DFT results

Task: estimate the rev-vdW-DF2 result for W2Nb2C3 (R3m).
Answer: density of states within about 0.2 eV of the Fermi level 0.439 states/eV per atom

Task: estimate the HSE06 result for AgPd3Ti2 (P4mm).
Answer: density of states within about 0.2 eV of the Fermi level 0.309 states/eV per atom

Task: estimate the HSEsol result for W2GeP (P4mm).
Answer: density of states within about 0.2 eV of the Fermi level 0.277 states/eV per atom, mean Fermi velocity 6.050 10⁵ m/s, shear modulus (Hill average) 182.4 GPa, Young's modulus (Hill average) 442.8 GPa, elastic constant C11 452.2 GPa and elastic constant C12 180.7 GPa

Q: What does AM05 give for VIrGa (I4mm)?
A: The density of states within about 0.2 eV of the Fermi level is 0.770 states/eV per atom, the mean Fermi velocity is 2.945 10⁵ m/s, the Drude plasma energy (mean over directions) is 4.111 eV, the Drude plasma energy (in the basal plane) is 3.498 eV, the Drude plasma energy (along c) is 5.120 eV and the resistivity times mean free path, ρλ (mean over directions) is 10.84 10⁻¹⁶ Ω m².

Q: What does r2SCAN+D3(BJ)-ATM give for CuRu2W (Pmmm)?
A: The density of states within about 0.2 eV of the Fermi level is 0.463 states/eV per atom and the mean Fermi velocity is 4.013 10⁵ m/s.

Task: estimate the HSE06 result for Al2TaTi3C2 (P3m1).
Answer: density of states within about 0.2 eV of the Fermi level 0.252 states/eV per atom

Q: What does GGA-PBEsol give for EuFeCoP2 (I-4m2)?
A: The density of states within about 0.2 eV of the Fermi level is 0.767 states/eV per atom, the spin polarisation near the Fermi level is 33.48 %, the shear modulus (Hill average) is 73.04 GPa, the Young's modulus (Hill average) is 177.2 GPa, the elastic constant C11 is 280.2 GPa and the elastic constant C12 is 86.70 GPa.

Task: estimate the HSE06 result for CoPd5 (P-62m) (+2.25% biaxial strain in the (10-10) plane) (remark: doubtful: the cells may be in different spin or electronic states, so their differences needn't come from the stated change).
Answer: density of states within about 0.2 eV of the Fermi level 0.520 states/eV per atom, spin polarisation near the Fermi level -57.90 %, largest spin moment on one atom 2.696 μB, energy relative to the unstrained cell -54.41 meV/atom and mean in-plane stress, positive in tension 4.873 GPa

Q: What does r2SCAN+SOC give for Ru5TaSi4 (P4/mmm) (+1.5% biaxial strain in (110), no Poisson relaxation)?
A: The density of states within about 0.2 eV of the Fermi level is 0.367 states/eV per atom and the mean in-plane stress, positive in tension is 8.320 GPa.

Q: What does rev-vdW-DF2 give for PbGeP2 (I-42d) (with the lattice vectors of CdGeP2)?
A: The density of states within about 0.2 eV of the Fermi level is 0.332 states/eV per atom.

Task: estimate the HISS+SOC result for TaGeSi (P4/mmm).
Answer: density of states within about 0.2 eV of the Fermi level 0.202 states/eV per atom

Task: estimate the HSE12 result for SrPdP (I41md) (-0.5% uniaxial strain along [100]).
Answer: density of states within about 0.2 eV of the Fermi level 0.317 states/eV per atom, energy relative to the unstrained cell 0.179 meV/atom and uniaxial stress, positive in tension -0.471 GPa